pyrite-type palladium pernitride, (001) surface plane, 9.7 Å thick layer by PBEsol -> vacuum work function 4.39 eV
Fr4HfTe4 (I-42m) by MS0 -> calculated band-gap energy 2.60 eV
Fe5Ni4 (I4/mmm), Co_Fe (next to 4 Fe and 8 Ni), on 1 of 15 sublattice sites by PBEsol -> substitutional energy -0.14 eV
Li2RaSiS4 (I-42m) by PET-MAD-S 1.6 (machine-learned potential) -> compression modulus 44 GPa
RbMnSe2 (I-4m2), (100) surface plane, 3.9 Å thick layer by PBEsol+DMFT -> largest screened d-shell local moment in the paramagnetic phase 3.896 Bohr magnetons, maximum short-time (τ = 0) d-shell moment 4.019 Bohr magnetons
Tl2GeF6 (thallium hexafluorogermanate) (Fm-3m), (110) surface plane, 9.0 Å thick layer by WC (remark: doubtful: it includes the strain energy of another functional's geometry) -> surface energy σ 0.14 J m⁻²
PdCuAl2 (P4/mmm), neutral Cu vacancy, 32-atom cell, from the pure elements by HSE06 (remark: doubtful: it includes the strain energy of another functional's geometry) -> defect formation energy 0.51 eV
PtCu3 (P63/mmc), (0001) surface plane, 8.4 Å thick layer by MEAM (force field) -> surface energy σ 1.38 J m⁻²
ordered Hg0.5Zn0.5S (Pna21), (010) surface plane, 11.9 Å thick layer by r2SCAN -> surface energy σ 0.33 J m⁻²
YHf2Zn6 (P6/mmm) by r2SCAN (remark: doubtful: the average over energy may be far from the value at the Fermi level itself, and can even change the other way) -> DOS near EF (about ±0.4 eV) 0.554 states/eV per atom
Ti3AlN2 MAX phase, neutral V_N, 48-atom simulation cell by PBEsol -> DOS near EF (about ±0.4 eV) 0.471 states/eV per atom
CoPt4Ni4 (I4/mmm), Fe_Ni, on 1 of 12 sublattice sites by HSE12 (remark: doubtful: the cells may be in different spin or electronic states, so their differences needn't come from the stated change) -> DOS near EF (about ±0.4 eV) 0.346 states/eV per atom, spin polarisation in the vicinity of the Fermi level -19.86 %, net μ_spin per cell 25.75 Bohr magnetons
Mn4Al3, thin film exposing the (001) face, ~10 Å thick ({100} of the parent cubic lattice) by r2SCAN -> DOS near EF (about ±0.2 eV) 0.932 states/eV per atom
Hf2Co6B (Fm-3m), (111) surface plane, 4.3 Å thick layer by PBEsol+SOC -> vacuum work function 4.81 eV
NbMoWCrN2 (P4mm) by HSE06 -> largest atomic spin magnetic moment 2.526 Bohr magnetons
Cs4RbCuSb2 (R-3m) by HSE06 -> average volume per atom 44.9 A^3/atom